Computed values

A C dopant on an O site (CO) in β-gallia (space group C2/m, monoclinic) (in its lowest form at each charge) was studied in DD-r²SCAN (remark: not checked against measurements), where its relaxation volume in charge state -1 with the Fermi level at the valence band maximum equals 6.0 Å^3 and its V_rel (q = -1, E_F = CBM) equals -1.2 Å^3.